Co3F12Rb4Zn (space group Cmmm); PBE+U; net magnetic moment 0.15 μB per atom